DFT results

Crystal, Space group, Case, Functional, Remark, Substitution energy [eV]
Nb3Ir, "Pm-3n, no. 223", "Cu_Ir center, 1/8 substitution", PBEsol, -, 2.04
ordered GaP0.5Sb0.5, "P1, no. 1", "Al_Ga center (site 4 of 6), 1/12 substitution", r²SCAN, -, -0.24
Nb3CN2, "P-6m2, no. 187", "P_N center (site 2 of 3), 1/16 substitution", HSE06, doubtful: it includes the strain energy of another functional's geometry, 2.67
WMoAl2N4, P3m1, "P substituting for N (next to 4 Al), 1 in 16", N12, doubtful: it includes the strain energy of another functional's geometry, 4.63
NbSi4C5, P3m1, "Bi substituting for Nb, 1 in 7", PBEsol, -, 3.16
Ti3Ir4In, "P4/mmm, no. 123", "Hg_In center, 1/4 substitution", HSE06, doubtful: it includes the strain energy of another functional's geometry, 1.03
Mg3La4Ag, "P4/mmm, no. 123", "Pd_Ag center, 1/4 substitution", r²SCAN, -, -1.01
clinopyroxene MgGeO3, C2/c, "Pt substituting for Mg (site 1 of 2), 1 in 8", PBEsol, -, 7.54
magnesium selenide, "P4_2/mnm, no. 136", "P_Se center, 1/16 substitution", MS2, doubtful: it includes the strain energy of another functional's geometry, 2.81
Ra2PbTeO6, "Fm-3m, no. 225", "Bi_Pb center, 1/4 substitution", r2SCAN+rVV10, doubtful, 1.20
In2GaAs2Sb, "Pmm2, no. 25", "Si_Ga center (next to 4 As), 1/4 substitution", mBEEF, doubtful: it includes the strain energy of another functional's geometry, 1.35
wurtzite-derived Mg2PN3, -, "Co_P center, 1/6 substitution", r2SCAN+rVV10, -, 5.35
Ti3Rh2Au, "P4/mmm, no. 123", "Mn_Ti center (next to 8 Rh and 4 Ti), 1/12 substitution", r²SCAN, -, 0.31
Al7N2As5, "Cm, no. 8", "Si_As center (site 3 of 3), 1/10 substitution", SCAN+rVV10, doubtful: it includes the strain energy of another functional's geometry, 1.97
CoNi3Ge2Si2, "Amm2, no. 38", "Al_Co center, 1/4 substitution", PBEsol, -, 1.79
Hf2Ta3VC6, "P3m1, no. 156", "Ti_Hf center (site 2 of 2), 1/8 substitution", OFR2, doubtful: it includes the strain energy of another functional's geometry, 0.18